Calculated properties

At the RPBE//rev-vdW-DF2 level, SiH(CH3)3 adsorbed on Ir(111) already carrying 7.8 Cl adatoms per square nanometre (lateral cell area: 1.03 nm²) (remark: the same calculation in rev-vdW-DF2 missed its lab check on clean surfaces; it may split as it lands; the search may have missed a lower arrangement of the layer) shows a coverage-induced change in adsorption energy from the clean surface (positive if weaker) of -0.16 eV.
According to optB88-vdW//rev-vdW-DF2, Mo(PhMe)2 adsorbed on Mo(110) precovered with 9.1 O per nm² (lateral cell area: 1.75 nm²) (remark: the same calculation in rev-vdW-DF2 missed its lab check on clean surfaces; includes a transfer of charge that depends on the cell, and is probably overstated; it binds differently on the clean surface) has a coverage-induced change in adsorption energy from the clean surface (positive if weaker) of 0.04 eV.
According to RPBE//rev-vdW-DF2, BH3 on Rh(211) in the presence of preadsorbed acac (1.7 ligands/nm²) (1.78 nm² cell, acac: acetylacetonate) (remark: the same calculation in rev-vdW-DF2 missed its lab check on clean surfaces; the clean surface's cell may differ in width) has a coverage-induced change in adsorption energy from the clean surface (positive if weaker) of 0.08 eV.
According to RPBE//rev-vdW-DF2, adsorbed HCHO on chd-precovered (1.9 nm⁻²) Ru(0001) (1.59 nm² cell, chd: 1,3-cyclohexadiene) (remark: the same calculation in rev-vdW-DF2 missed its lab check on clean surfaces; the clean surface's cell may differ in width) has a coverage-induced change in adsorption energy from the clean surface (positive if weaker) of 0.08 eV.
According to optB88-vdW//rev-vdW-DF2, SiH2Cl adsorbed on Si-terminated CoSi2(111) precovered with 2.7 Me-amd per nm² (1.49 nm² cell, Me-amd: N,N'-dimethylacetamidinate) (remark: the same calculation in rev-vdW-DF2 missed its lab check on clean surfaces; the layer has a lower arrangement that the search missed; the clean surface's cell may differ in width) has a coverage-induced change in adsorption energy from the clean surface (positive if weaker) of -0.61 eV.
At the RPBE//rev-vdW-DF2 level, Cl on tetragonal MoSi2(112), Si-terminated and precovered with 1.8 C6H6 fragments/nm² (lateral cell area: 1.65 nm²) (remark: the same calculation in rev-vdW-DF2 missed its lab check on clean surfaces; an adsorbed state may be short-lived; the clean surface's cell may differ in width) shows a coverage-induced change in adsorption energy from the clean surface (positive if weaker) of 0.17 eV.
At the optB88-vdW//rev-vdW-DF2 level, MoCl4* on Mo3Si(110) (Si-terminated) with 7.4 Cl per nm² pre-adsorbed (lateral cell area: 1.35 nm²) (remark: the same calculation in rev-vdW-DF2 missed its lab check on clean surfaces; the layer rearranges into a higher form than its reference, and a lower one may exist; it may split as it lands) shows a coverage-induced change in adsorption energy from the clean surface (positive if weaker) of 2.75 eV.
At the RPBE//rev-vdW-DF2 level, AlH(CH3)/F-covered γ-TiAl(110) (Al-terminated, 17.5 F/nm²) (lateral cell area: 1.37 nm²) (remark: the same calculation in rev-vdW-DF2 missed its lab check on clean surfaces; the surface itself rearranges; the layer rearranges into a lower form than its reference; the search may have missed a lower arrangement of the layer; may include a further rebuilding of the surface; it binds differently on the clean surface) shows a coverage-induced change in adsorption energy from the clean surface (positive if weaker) of 0.41 eV.
According to rev-vdW-DF2, Al(CH3)2* on RuAl(100) (Al-terminated) with 16.7 O per nm² pre-adsorbed (lateral cell area: 1.07 nm²) (remark: this method missed its lab check on clean surfaces; the surface itself rearranges; the layer rearranges into a lower form than its reference; an adsorbed state may be short-lived; it binds differently on the clean surface) has a coverage-induced change in adsorption energy from the clean surface (positive if weaker) of -2.58 eV.
At the rev-vdW-DF2 level, adsorbed SiH3 on iPr-amd-precovered (1.3 nm⁻²) Co/Si-terminated CoSi(100) (1.56 nm² cell, iPr-amd: N,N'-diisopropylacetamidinate) (remark: this method missed its lab check on clean surfaces; the clean surface's cell may differ in width) shows a coverage-induced change in adsorption energy from the clean surface (positive if weaker) of -0.15 eV.